{"formula": "gas-phase reaction Ru(C2H5)Cp(CO)2 → Ru(C2H5)Cp(CO) + CO", "xc": "a collision-limit estimate on r²SCAN-D4//PBE0-D3(BJ) with Lindemann falloff", "remark": "not checked against measurements; the bound may be far too high", "upper bound on the rate constant as log10(k/s⁻¹), 300 °C, 100 Pa N2": 2.0}
{"formula": "dissociative attachment process e + SnF2I → I + SnF2⁻ in the gas phase", "xc": "CCSD(T)//ωB97X-D3(BJ)", "remark": "not checked against measurements", "thermochemical threshold at 0 K [eV]": -0.61}
{"formula": "In-Ga-Zn oxide (amorphous, 4:1:1 metal atomic ratio)", "case": "O atom (bonded to 4 In at 2.17 to 2.33 Å), defect-free, melt-quenched sample 1", "xc": "r²SCAN with semicore states", "remark": "such values missed their lab check; a learned potential made the glass", "C_Q(¹⁷O) [MHz]": 2.41}
{"formula": "the gas-phase dissociative electron attachment e⁻ + nOctSH → CH2CH2CH2CH2CH2CH2SH + C2H5⁻", "case": "parent molecule: 1-octanethiol", "xc": "CCSD(T)//ωB97X-D3(BJ)", "remark": "not checked against measurements", "thermochemical threshold at 0 K [eV]": 3.97}
{"formula": "cubic InP", "sg": "#216", "case": "Be on In's site at the In core of the 30° Shockley partial, Burgers vector 1/6⟨112⟩, line along ⟨110⟩, glide plane (111), core structure: glide set, with its core atoms paired along the line, one defect per 16.7 Å of line", "xc": "HSE06 on r²SCAN geometries", "remark": "not checked against measurements", "stable q (core site, EF 65% of the way from VBM to CBM) [e]": 1, "equilibrium charge state q in the bulk for EF = E_VBM + 65% of Eg [e]": -1}
{"formula": "Cl-substituted Σ5 (210)[001] STGB (Ni site) of CsCl-type NiAl", "case": "solute concentration per unit boundary area: 1.36 nm⁻²", "xc": "PBEsol + Landauer transport", "remark": "the same calculation in r2SCAN missed its lab check on pure metals' clean boundaries; may not be converged", "impurity-induced excess boundary resistance (resistance × area) [fΩ m²]": 0.103, "AR [fΩ m²]": 0.886, "mean probability of electron backscattering at the interface [%]": 47.5, "ballistic Landauer conductance per unit area [×10¹⁵ S/m²]": 0.5365}
{"formula": "amine-functionalized monoclinic HfO2(001) bearing 3.8 bridging NH2 and 3.8 bridging OH groups per square nanometer", "case": "Hf atom (in C6H18HfN3; bonded to 3 N, and to N and 2 O of the surface) of the adsorbed product of the step N-H* + Hf(NMe2)4 → N-Hf(NMe2)3* + HNMe2, coverage 0.95 × 10¹⁴ cm⁻²", "xc": "HSE06 ΔSCF on r²SCAN+rVV10 geometries", "remark": "its lab check passed, but had no case like this; the surface is metastable, as it has a lower form; the product may have lower forms; less sure for a transition metal in a compound", "ΔBE(Hf 4f7/2) vs. the substrate peak [eV]": -0.92}
{"formula": "gaseous CHBr3", "case": "name: tribromomethane", "xc": "ωB97M-V//ωB97X-D3(BJ)", "VIE [eV]": 10.39}
{"formula": "amorphous InGaZnO4 (cooled at 270 K/ps)", "case": "O atom (of a hydroxyl; neighbours Ga at 2.06 Å (which has 5 O), Zn at 2.14 Å (5 O), In at 2.17 Å (6 O); H at 0.964 Å; 0.96 Å from the defect) at interstitial H (charge +1; as a hydroxyl; nearest metals Ga at 2.3 Å, In at 2.5 Å, Ga at 2.5 Å, Zn at 2.6 Å and Ga at 2.7 Å)", "xc": "HSE06 ΔSCF on r²SCAN geometries", "remark": "a learned potential made the glass; without the cell's charged background, about 0.2 eV higher per unit of positive charge", "O 1s core-level binding energy shift relative to the O average in the defect-free film [eV]": 1.98}
{"formula": "hexagonal LuAgSn", "sg": "#186", "case": "DFT-r2SCAN optimised crystal structure", "xc": "DFT-HSE06", "average Fermi velocity [×10⁵ m/s]": 7.00}
{"formula": "[VO(H2O)5]²⁺(aq) + NH3(aq) ⇌ [VO(NH3)(H2O)4]²⁺(aq) + H2O", "xc": "ωB97M-V/SMD//B3LYP-D4 with 12 explicit outer waters", "remark": "this method missed its lab check; the method's mean absolute error on like measurements is 1.8 log units; a structure keeps a stray imaginary mode", "log10 of the association constant at 25 °C": 5.5, "standard molar Gibbs energy of reaction at 25 °C [kJ mol⁻¹]": -31.5}
{"formula": "α-cristobalite SiO2(101) with 4.9 single silanols per nm²", "case": "band of the O-H stretch of OH bonded to Si (one mode per cell) at the reacting site after the step O-H* + Hf(OMe)4 → O-Hf(OMe)3* + MeOH, 1.6 nm² cell", "xc": "rev-vdW-DF2", "remark": "such values missed their lab check in r2SCAN+rVV10; the product may have lower forms", "ω_harm [cm^-1]": 3670}
{"formula": "adsorbed NO on Si-terminated C54-TiSi2(111)", "xc": "rev-vdW-DF2", "remark": "this method missed its lab check on binding energies", "G_ads (harmonic), 10 Pa, 200 °C [eV]": -1.39, "G_ads (harmonic), 10 Pa, 300 °C [eV]": -1.13, "G_ads (harmonic), 10 Pa, 400 °C [eV]": -0.87}
{"formula": "Si0.5Ge0.5(100)-(2×1):H (one H per dimer atom)", "case": "etch step (*Ge)(*GeH)(*Si)SiF + HF(g) + H2O(g) → (*Ge)(*GeH)SiF2 + *SiH + H2O(g) (HF breaking the Si-Si back bond, with H2O as the proton's relay), attack on the 2.36 Å bond of Si, initial distances to F, Si, Ge and Ge of 1.61, 2.36, 2.40 and 2.46 Å respectively, 1.22 nm² slab cell", "xc": "r²SCAN+rVV10", "remark": "this method missed its lab check on barriers; one random arrangement of the alloy", "activation energy from the adsorbed state [eV]": 1.16, "saddle-point energy relative to the separated-reactant asymptote [eV]": 0.23, "Ea,rev (from adsorbed products) [eV]": 1.56}
{"formula": "gas-phase electron-impact dissociative ionization e + Co(SiH3)(CO)2 → Co(CO)2⁺ + SiH3 + 2e", "xc": "PBE0-D3(BJ)//ωB97X-D3(BJ)", "remark": "not checked against measurements; a ground state's spin is unsure", "thermochemical threshold at 0 K [eV]": 8.78}
{"formula": "clean Co(0001) surface", "case": "butylphosphonic acid adsorbed, 1.47 nm² surface unit cell, gas-phase pressure of 10 Pa", "xc": "transition-state theory on optB88-vdW//r²SCAN+rVV10", "remark": "not checked against measurements", "base-10 logarithm of the equilibrium fractional coverage of the intact adsorbate at 250 °C, without reactions": -2.2}